When FeNi12Pt3 in P4/mmm, tetragonal is calculated with r2SCAN, the nearest neighbours (Fe–Ni) is 2.47 Å, the nearest neighbours (Ni–Ni) is 2.47 Å and the nearest neighbours (Ni–Pt) is 2.55 Å.